Simulation summary

vdW-DF2 gives Al$_2$SrAs$_2$ [P6$_3$/mmc] a hole effective mass m$_h$* harmonically averaged over directions of 0.144 mₑ.
DFT (LDA) predicts that a sheet of WSSe [Pm] (4 layers) has a hole effective mass m$_h$* harmonically averaged over directions of 0.838 mₑ.
OFR2 gives Nb4Co4Si3Ge [P-43m] a hole effective mass m$_h$* harmonically averaged over directions of 0.566 mₑ and a formation energy referenced to the F-43m phases of NbCoGe and NbCoSi of 0.281 meV atom⁻¹.
DFT-r2SCAN gives ZnGa2Po3Te [Cm] (remark: doubtful: the gap is so narrow that the bands may be inverted) a hole effective mass m$_h$* harmonically averaged over directions of 0.089 mₑ.
DFT-PBEsol predicts that CrLaF$_6$ [Fm-3m] (remark: doubtful) has a hole effective mass m$_h$* harmonically averaged over directions of 8.079 mₑ.
DFT (LDA) predicts that a 2D sheet of ZrSn$_2$F$_8$ [C2/m] (2 layers thick) (remark: doubtful) has a hole effective mass m$_h$* harmonically averaged over directions of 1.868 mₑ.
DFT-PBEsol predicts that NaAgZnCdIn2S6 [Pm] has a hole effective mass m$_h$* harmonically averaged over directions of 0.417 mₑ, a Voigt–Reuss–Hill shear modulus of 14.95 GPa, a VRH-averaged elastic modulus E of 41.05 GPa, a highest phonon frequency at q = 0 for the cell used in the calculation of 355.9 cm-1, a formation energy referenced to the Pm phases of NaAgCd$_2$In$_2$S$_6$ and NaAgZn$_2$In$_2$S$_6$ of 1.429 meV atom⁻¹ and a ν (Hill average) of 0.373.
TASK gives Sn$_2$RbKS$_3$ [R-3m] (remark: doubtful) a hole effective mass m$_h$* harmonically averaged over directions of 0.481 mₑ.
DFT-r2SCAN gives AgLiCdSiSeS3 [P1] (remark: doubtful) a hole effective mass m$_h$* harmonically averaged over directions of 0.996 mₑ.
SOGGA gives La$_2$Sr$_2$O$_5$ [Cmce] (remark: doubtful) a hole effective mass m$_h$* harmonically averaged over directions of 1.507 mₑ.
mBEEF predicts that GaAlPSb [Cm] has a hole effective mass m$_h$* harmonically averaged over directions of 0.256 mₑ.
DFT-r2SCAN gives a 2D sheet of SnGeBi$_4$Te$_8$ [P2/m] (2 layers thick) a hole effective mass m$_h$* harmonically averaged over directions of 0.970 mₑ.
DFT-r2SCAN predicts that Ba$_3$AsPO$_2$Se$_6$ [P3m1] (remark: doubtful) has a hole effective mass m$_h$* harmonically averaged over directions of 0.678 mₑ.
GLLB-SC gives Mg6SSe4Te [C2/m, monoclinic] a hole effective mass m$_h$* harmonically averaged over directions of 0.456 mₑ.
DFT-r2SCAN predicts that Bi$_4$AlScBa$_3$ [Cm] has a hole effective mass m$_h$* harmonically averaged over directions of 0.453 mₑ and a formation energy referenced to the C2/m phases of Ba$_3$Sc$_2$Bi$_4$ and Ba$_3$Al$_2$Bi$_4$ of -21.86 meV atom⁻¹.
DFT-r2SCAN predicts that Sc$_2$SbAsO$_6$ [Pm] (remark: doubtful) has a hole effective mass m$_h$* harmonically averaged over directions of 1.812 mₑ.
BEEF-vdW predicts that RaAg2SnSe4 [I222] has a hole effective mass m$_h$* harmonically averaged over directions of 0.428 mₑ.
DFT-PBEsol gives IrPTe [Pca2$_1$] a hole effective mass m$_h$* harmonically averaged over directions of 0.419 mₑ, a Voigt–Reuss–Hill shear modulus of 106.7 GPa, a VRH-averaged elastic modulus E of 265.2 GPa, a ν (Hill average) of 0.242 and an aggregate compressional wave velocity V$_P$ of 5.440 km/s.
DFT-PBEsol gives Al$_2$InAs$_3$ [Cm] a hole effective mass m$_h$* harmonically averaged over directions of 0.174 mₑ.
DFT-r2SCAN gives In$_2$PSb [I-42d] a hole effective mass m$_h$* harmonically averaged over directions of 0.080 mₑ.
r2SCAN+D3(BJ) predicts that a 2D sheet of InSbS [C2/m] (1L nanosheet) has a hole effective mass m$_h$* harmonically averaged over directions of 1.052 mₑ.
DFT-r2SCAN gives Sn$_3$TiSc$_2$Na$_2$O$_{12}$ [R3] (remark: doubtful) a hole effective mass m$_h$* harmonically averaged over directions of 4.732 mₑ.
r2SCAN+rVV10 predicts that InCrSe$_3$ [Cmc2$_1$] has a hole effective mass m$_h$* harmonically averaged over directions of 0.433 mₑ and a maximum local spin moment of 3.181 μB.
BEEF-vdW gives Sn$_2$SrTe$_3$ [Pmc2$_1$] (remark: doubtful) a hole effective mass m$_h$* harmonically averaged over directions of 0.321 mₑ.
SCAN predicts that Fe$_4$Si$_5$Ge$_3$ [C2] has a hole effective mass m$_h$* harmonically averaged over directions of 0.249 mₑ and a formation energy referenced to the P42/mnm phases of FeGe$_2$ and FeSi$_2$ of 16.39 meV atom⁻¹.
r2SCAN+D3(BJ) predicts that Bi$_2$Ti$_2$O$_7$ (bismuth pyrotitanate) [C2/m] (remark: doubtful: it relaxed to a cell whose proportions differ from the given one's by over 8%) has a hole effective mass m$_h$* harmonically averaged over directions of 1.439 mₑ.
AM05 predicts that SnBi$_2$O$_5$ [Cmc2$_1$] has a hole effective mass m$_h$* harmonically averaged over directions of 2.745 mₑ.
r2SCAN+D3(BJ) predicts that MoCs$_2$OBr$_5$ [I4mm] has a hole effective mass m$_h$* harmonically averaged over directions of 2.598 mₑ and a maximum local spin moment of 0.461 μB.
DFT (LDA) gives a 2D sheet of PtSn$_4$S$_{10}$ [C2/m] (2 layers thick) a hole effective mass m$_h$* harmonically averaged over directions of 0.565 mₑ.
r2SCAN+rVV10 gives PtTl$_2$Cl$_5$Br [I4mm] (remark: doubtful) a hole effective mass m$_h$* harmonically averaged over directions of 1.302 mₑ.
r2SCAN+D3(BJ) predicts that ZnAs$_2$F$_{12}$ [P-1] (remark: doubtful) has a hole effective mass m$_h$* harmonically averaged over directions of 4.985 mₑ.
r2SCAN+D3(BJ) predicts that HfZr2Pt2Se10 [C2/m] has a hole effective mass m$_h$* harmonically averaged over directions of 0.573 mₑ and a formation energy referenced to the C2/m phases of Hf$_3$Pt$_2$Se$_{10}$ and Zr$_3$Pt$_2$Se$_{10}$ of 0.905 meV atom⁻¹.